| crystal | theory | work of separation W_sep [J/m²] | minimum atom–atom distance between film and substrate [Å] | interface dipole Δ [eV] |
|---|---|---|---|---|
| Fm-3m LiCl(100) on Cm AlGa3N4(010) [wurtzite (11-20)] | r2SCAN+rVV10 | 0.638 | 1.93 | -0.465 |